Computed values

Within G₀W₀@r2SCAN, with spin-orbit coupling where it matters, at 300 K, ZrOSe [#129] (start: r²SCAN, carriers: electrons) is found to have a conduction-band density of states mass from G₀W₀ of 0.97 m_e.